DFT results

When a Na-for-Y substitution (Na_Y) in YAG (YAG) [Ia-3d, cubic] is calculated with r2SCAN with HSE06 band edges + a polaron self-interaction correction, the zero-phonon line energy E_ZPL for capture of an electron by the defect with charge -1 is 4.16 eV, the relaxation energy for electron capture in charge state -1 is 1.26 eV, the mean phonon energy ħω for electron capture at q = -1 is 67 meV, the lower bound to the Huang-Rhys S factor for electron capture at a centre in charge state -1 is 18.8, the classical barrier for electron capture by multiphonon emission at a center of charge -1 is 1.67 eV and the PL FWHM (300 K, electron capture, initial charge -1) is 0.74 eV.

When the Σ13 (431)[-111] symmetric tilt grain boundary in L12 Al3Sc is calculated with DFT (PBEsol) (remark: not checked against measurements), the work of separation is 2.29 J/m².

When the reaction RhO(cod)* → RhO* + cod* on Rh(111) (cod: 1,5-cyclooctadiene) is calculated with rev-vdW-DF2 (remark: DFT didn't follow the whole path), the Rh-C separation at the saddle point for the dissociating bond is 2.99 angstrom, the absolute value of the transition-state imaginary frequency, frozen slab is 42 cm^-1, the q_Bader(ads) at the TS is -0.48 e and the ZPE correction to the forward barrier is -0.11 eV.

We ran ωB97M-V//ωB97X-D3(BJ) on the gas-phase dissociative electron attachment e⁻ + MoCp2H2 → MoCpH2⁻ + Cp (remark: not checked against measurements; the double hybrid and the other functionals disagree) and found that its thermodynamic threshold energy at 0 K is 3.77 eV.

We ran a collision-limit estimate on r2SCAN-D4//PBE0-D3(BJ) on the gas-phase reaction LaPh3 → LaPh2 + Ph (remark: not checked against measurements) and found that its log10 of an upper bound on the high-pressure rate constant in s⁻¹ at 200 °C is -14.3, its log10 of an upper bound on the high-pressure rate constant in s⁻¹ at 300 °C is -8.5 and its log10 of an upper bound on the high-pressure rate constant in s⁻¹ at 400 °C is -4.4.

We ran rev-vdW-DF2//r2SCAN+rVV10 on HfI4 adsorbed on a full inhibitor layer of butanethiol (bound by BuSH → C4H9* + S* + ½ H2; 2.7 per nm²), less one molecule per cell, on bare (110) face of tungsten (1.48 nm² cell) (remark: not checked against measurements) and found that its non-dissociative adsorption energy (negative if bound) is -3.29 eV.

We ran rev-vdW-DF2 on the SiClI₂* → SiI₂* + Cl* step on ruthenium/silicon-terminated CsCl-type RuSi(110) (remark: the saddle is mainly another motion than the bond's breaking) and found that its Cl-Si separation at the saddle point for the dissociating bond is 4.49 angstrom, its absolute value of the transition-state imaginary frequency, frozen slab is 7 cm^-1, its q_Bader(ads) at the TS is -0.27 e and its ZPE correction to the forward barrier is -0.02 eV.

When tetragonal dizirconium silicide [I4/mcm, tetragonal] (0.2 at.% excess Zr) is calculated with PBEsol + transition-state theory with r2SCAN vibrations (remark: the same calculation in r2SCAN missed its lab check on diffusion in compounds; a lower path may exist), the in-plane (basal) diffusion activation energy Q of Si at 300 °C (net atomic transport, not tracer) is 5.07 eV, the log10 of the mass-transport (not tracer) diffusion coefficient of Si in cm²/s at 100 °C in the basal plane is -72.3, the log10 of the mass-transport (not tracer) diffusion coefficient of Si in cm²/s at 300 °C in the basal plane is -48.2 and the log10 of the mass-transport (not tracer) diffusion coefficient of Si in cm²/s at 400 °C in the basal plane is -41.6.

We ran HSE06 ΔSCF on r2SCAN+rVV10 geometries on a C atom (in a molecule with no bond to the surface; bonded to O and Ru; C-O 1.14 Å, C-Ru 1.93 Å; one of 2 alike) of intact adsorbed tricarbonyl(1,3-cyclohexadiene)ruthenium on a-SiO₂ with OH coverage of 4.1 nm⁻² (coverage 0.69 per nm²) (remark: its lab check passed, but had no case like this; one small patch, and a learned potential made the glass; the surface is metastable, as it has a lower form) and found that its C 1s XPS peak position on a binding-energy scale zeroed at the adsorbate-free surface's vacuum level and calibrated with one measured line is 293.17 eV.

When diffusion of interstitial H in hexagonal molybdenum phosphide [P-6m2, hexagonal] (at the highest saddle for diffusion in three dimensions, H next to 1 P and 2 Mo) is calculated with r2SCAN meta-GGA (remark: rough, from a coarse k-mesh), the relaxation volume ΔV_rel is 4.2 Å³.

When tetragonal (P42/nmc) Hf0.5Zr0.5O2 (clamped to the polar phase's (001) plane at -3% biaxial strain, in its own lowest orientation, one quasi-random Hf16Zr16O64 cell) is calculated with DFT (PBEsol) (remark: not checked against measurements), the smallest pseudocubic lattice constant is 4.883 angstrom, the intermediate pseudo-cubic cell parameter is 5.085 angstrom and the maximum pseudocubic lattice parameter is 5.218 angstrom.

We ran PBE0-D3(BJ) on r2SCAN+rVV10 geometries on the reaction Si-O + H2O → Si-OH + H-O of one molecule with one Si-O bond in amorphous SiOCN containing 11 atomic percent hydrogen (modeled as Si₄₀O₄₀N₁₈C₁₀H₁₄) (at one 1.68 Å bond picked for a low transition state, with the attacked Si bonded to 2 O and 2 C, and the leaving O to 2 Si at an angle of 133° to the bond) (remark: the same calculation in r2SCAN+rVV10 missed its lab check on reaction energies; the glass is a bond-switching model; the attacked bond doesn't fully break) and found that its overall reaction energy from the free gas molecule and guest-free glass to the product (negative if downhill) is 0.28 eV.

We ran harmonic transition-state theory on r2SCAN+rVV10//rev-vdW-DF2 on Ti(NH₃)I₃* dissociation into TiI₃* and NH₃* on the N/Ti-terminated TiN(100) surface (remark: the same calculation in rev-vdW-DF2 missed its lab check on barriers; the saddle has no imaginary mode on a rigid slab; a lower minimum than the products' lies just after the saddle) and found that its log10 of the site-normalized backward rate constant in s⁻¹ at unit coverages, 300 °C is 10.1.

When missing O atom near the interface of amorphous SiO₂ with amorphous InGaZnO₄ (3.2 Å into the amorphous SiO2 from interface 1, at a site bonded to 2 Si, Fermi level at the VBM of amorphous InGaZnO4, against O2 molecules) is calculated with HSE06 hybrid DFT (remark: one site in one model; not checked against measurements), the E_f (q = +1) is 4.18 eV and the E_f (q = 0) is 5.24 eV.

We ran DFT-LDA on B1 MgO ((001) film at 0% biaxial strain, space group Fm-3m, pseudocubic axes a ≤ b) (remark: the same calculation in PBEsol on the r2SCAN+rVV10 structure missed its lab check) and found that its optical relative permittivity parallel to a is 3.11, its relative permittivity at optical frequencies for E ∥ b is 3.11 and its optical dielectric constant along the c axis is 3.11.

When tetragonal YCo₂Si₂ [I4/mmm, tetragonal] (r2SCAN structure) is calculated with PBEsol + Boltzmann transport with a constant mean free path (remark: not checked against measurements), the orbital contribution to the transverse MR ratio (3-axis avg., B·λ = 100 T·nm) is 0.60 %, the orbital contribution to the transverse MR ratio (3-axis avg., B·λ = 1000 T·nm) is 20 %, the ordinary (orbital) longitudinal magnetoresistance averaged over three axes at a field–mean-free-path product of 100 T nm is 0.23 % and the ordinary (orbital) longitudinal magnetoresistance averaged over three axes at a field–mean-free-path product of 1000 T nm is 11 %.

We ran r2SCAN meta-GGA on a Zn atom (bonded to 5 O; 2.53 Å from the defect) at an O vacancy holding two H (charge +2; as one H on metal and a hydroxyl; the missing O was bonded to 2 In and 1 Ga; nearest metals Ga at 1.8 Å, In at 2.4 Å, Zn at 2.9 Å, In at 3.0 Å and In at 3.7 Å) in melt-quenched amorphous InGaZnO₄ (quench rate 270 K/ps) (remark: such values missed their lab check; a learned potential made the glass) and found that its ⁶⁷Zn quadrupolar coupling constant C_Q is 12.5 MHz and its η (EFG) is 0.37.

When the reaction Ti(CH3CH(CH2)CH3)F3* + H* → TiF3* + CH3CH(CH3)CH3* on Al-terminated γ-TiAl(110) is calculated with harmonic transition-state theory on RPBE//rev-vdW-DF2 (remark: a much lower path may exist), the common logarithm of the rate constant of the forward reaction in s⁻¹ per site, at 200 °C and unit coverages is 2.6, the common logarithm of the rate constant of the forward reaction in s⁻¹ per site, at 300 °C and unit coverages is 4.5 and the common logarithm of the rate constant of the forward reaction in s⁻¹ per site, at 400 °C and unit coverages is 5.9.

We ran DD-r2SCAN on interstitial Ni in 4H-SiC [P63mc] (net spin 1 μB at charge +1 and 0 μB at charge 0) (remark: such values missed their lab check) and found that its PL FWHM (0 K, electron capture, initial charge +1) is 0.38 eV and its full width at half maximum of the emission band at 0 K for hole capture at charge 0 is 0.32 eV.

When the gas-phase dissociative ionization e⁻ + SiCl2(OH)2 → SiCl(OH)2 + Cl⁺ + 2 e⁻ is calculated with B2GP-PLYP-D3(BJ)//ωB97X-D3(BJ) (remark: not checked against measurements), the thermodynamic threshold energy at 0 K is 17.73 eV.

When a Ga atom (bonded to 5 O; to 4 O without the defect; 3.84 Å from the defect) at interstitial H (charge -1; as H on metal; nearest metals Ga at 1.6 Å, Ga at 1.9 Å, Ga at 2.6 Å, Zn at 2.7 Å and Zn at 3.2 Å) in amorphous Ga-Zn oxide (Ga:Zn = 2:1) is calculated with HSE06 on r2SCAN geometries (remark: such values missed their lab check; a learned potential made the glass; usually not the lowest form at this charge), the ⁷¹Ga quadrupole coupling constant (C_Q) is -10.9 MHz.

When a free-standing (001) film of 6 cation layers cut from monoclinic (P21/c) Hf0.5Zr0.5O2 (Hf and Zr in alternate planes, with 1 HCl taken up on each face per 27 Å² cell) is calculated with one-shot HSE06 on r2SCAN+rVV10 orbitals and geometries (remark: not checked against measurements; sensitive to the arrangement of H; the k-mesh can miss a band edge), the electron affinity Eea of the termination with the higher vacuum energy, using the bulk conduction band edge is 3.36 eV and the EA (bulk band edge, lower-vacuum-level surface) is 2.68 eV.

We ran r2SCAN-D4//ωB97X-D3(BJ) on the gas-phase ion-pair formation e⁻ + phenol → C6H5O⁺ (SMILES Oc1[c]cccc1) + H⁻ + e⁻ (remark: not checked against measurements) and found that its thermodynamic threshold energy at 0 K is 12.24 eV.

We ran PBE0-D3(BJ) on gaseous AlEt3(NH3) and found that its coordination bond length Al-C, central atom to ligand is 1.989 angstrom, its coordination bond length Al-N, central atom to ligand is 2.071 angstrom, its IAO charge on the central Al is 1.04 e and its Bader charge of the central Al atom is 2.34 e.